Computed values

Ba2V3O9 in P21, ε_biax = -1% in the (001) plane
functional: r²SCAN
largest single-site spin moment (m_max): 0.768 Bohr magnetons
E_strained − E_unstrained: 1.126 meV per atom
average in-plane stress (σxx + σyy)/2 (tensile > 0): -1.237 GPa

MnZn3Te4 in P-42m
functional: PBEsol+SOC
largest single-site spin moment (m_max): 4.190 Bohr magnetons
maximum absolute site-resolved orbital moment m_orb: 0.033 Bohr magnetons

SrMn2NAs in Cmcm, lattice fixed to that of CaMn2NAs
functional: r²SCAN
largest single-site spin moment (m_max): 3.297 Bohr magnetons

barium gadolinium tantalate in Fm-3m
functional: r²SCAN
largest single-site spin moment (m_max): 6.898 Bohr magnetons

Gd3GaO6 in Cm
functional: mBEEF
largest single-site spin moment (m_max): 6.827 Bohr magnetons

FeTaF6 in Fm-3m, uniaxial [001] strain of -1%
functional: HSE06
largest single-site spin moment (m_max): 3.729 Bohr magnetons

manganese disulfide in R-3m
functional: r2SCAN+rVV10
largest single-site spin moment (m_max): 3.107 Bohr magnetons
experiment: MnS2 (pyrite, Pa-3): ordered moment = 5 μB (for Mn)

iron tetrafluoride in Cmmm
functional: HSE06
remark: not the ground state
largest single-site spin moment (m_max): 3.333 Bohr magnetons